## MgZnSnF$_6$ (No. 149), (10$\bar{1}$0)-oriented surface, terminated by SnF$_2$ over Mg, from the bulk band edges
HSE06 results
ionisation energy: 7.0 eV

## Ba$_2$Rh (No. 186)
r2SCAN+rVV10 results
calculated band-gap energy: 0.0 eV

## Ba2SeS (R-3m), N on Se's site
r2SCAN+rVV10 with HSE06 band edges results
emission FWHM at 300 K for hole capture in charge state -1: 0.44 eV

## CaTe$_2$O$_5$ (No. 14), Ca-on-Te antisite, on the 4e position, fractional coordinates 0.35, 0.14, 0.49
r2SCAN with HSE06 band edges results
remark: further charges may be stable
(−1/−2) thermodynamic transition level above the valence band edge: 2.04 eV
(−1/−2) thermodynamic transition level below the conduction band edge: 2.68 eV

## Cu$_2$MnGaS$_4$ (No. 121), (110)-oriented surface, terminated by MnGaS$_2$ over Cu$_2$S$_2$
r²SCAN results
work function φ: 5.3 eV

## Ge2AsS2 (C2/m), (401) surface, ending in S over Ge
r2SCAN+rVV10 results
work function φ: 4.7 eV

## MgCN2 (P63/mmc), Si on N's site
r2SCAN with HSE06 band edges results
remark: further charges may be stable
(+3/+1) thermodynamic transition level above the valence band edge: 1.42 eV
(+3/+1) thermodynamic transition level below the conduction band edge: 3.55 eV
(0/−1) thermodynamic transition level above the valence band edge: 3.32 eV
(0/−1) thermodynamic transition level below the conduction band edge: 1.65 eV

## AlTaO$_4$ (No. 109), Ta-on-Al antisite
DD-RSH-CAM results
(−1/−2) thermodynamic transition level above the valence band edge: 4.90 eV
(−1/−2) thermodynamic transition level below the conduction band edge: 0.66 eV